Computed values

1. rhombohedral BaBiO3 (space group R-3), Y substituting for Bi (site 1 of 2), 1 in 6: HSE12s theoretical widest gap in the density of states around EF 1.425 eV, theoretical energy of the lowest unoccupied state relative to the highest occupied state 1.425 eV